{"compound": "(100) silicon with a 2×1 dimer reconstruction and every dimer atom singly F-terminated", "system": "etch step (*Si)2(*SiF)Si• + SF4(g) → (*Si)2(*SiF)SiF + SF3(g) (the dangling bond taking F from SF4), in-plane cell area of 1.18 nm²", "method": "HSE06-D3(BJ)//r2SCAN+rVV10", "remark": "this method missed its lab check on barriers; a structure isn't fully relaxed; semilocal DFT tends to lower or remove radicals' barriers", "overall reaction barrier, taken as the greatest climb from any state to a later one on the energy profile including desorption [eV]": 0.32}
{"compound": "(101) face of α-cristobalite (SiO2) bearing 4.9 single silanols (≡Si–OH) per square nanometre", "system": "reaction O-Ta(NtBu)(NEtMe)2* + H2O → O-Ta(NtBu)(NEtMe)(OH)* + HNEtMe (co-reactant's ligand exchange; following O-H* + Ta(NtBu)(NEtMe)3 → O-Ta(NtBu)(NEtMe)2* + HNEtMe; the grafted Ta is bonded to one O of the surface), simulation cell of area 1.63 nm²", "method": "r2SCAN+rVV10", "remark": "this method missed its lab check on barriers; a higher saddle may lie on the way; a lower path may exist; the path ends above the lowest product, and the step's own rise may be far lower; the reference surface relaxed to a lower form", "overall barrier for reaction and desorption, taken as the largest uphill energy difference from any earlier to any later state [eV]": 1.01}